Calculated properties

| Crystal | Space group | Case | Functional | Remark | Result |
|---|---|---|---|---|---|
| Zr2TaSiC4 | P3m1 | Ga substituting for Si, 1 in 4 | rMS-RPBEl | doubtful: it includes the strain energy of another functional's geometry | energy of substitution 0.16 eV |
| orthorhombic NaTl3Br4 | Cmmm, orthorhombic | Te(Br) defect (next to 2 Na and 4 Tl), 6.25% Te | r²SCAN | - | calculated largest eigenvalue gap in the neighborhood of the Fermi level 1.867 eV; calculated HOMO-LUMO gap 0.000 eV |
| tetragonal FeCoPt2 (100) surface | I4/mmm, tetragonal | 5.7 Å film | r²SCAN | doubtful: it includes the strain energy of another functional's geometry | specific surface energy 2.31 J m-2 |
| tetragonal Y5InAl4 | P4/mmm, tetragonal | - | PET-OMAD-S (machine-learned potential) | without LO-TO splitting | top zone-centre optical mode 236 cm⁻¹ |